Computed values

Crystal, Method, O2 dissociation activation energy E_a [eV], "E_ads(O2, dissociative) [eV]", Work function of the surface before the arrival of O2 [eV]
"O2 on Pt(111) at +2% strain, with oxygen at 1/2 ML", r2SCAN (VASP), 1.3, -0.52, 6.08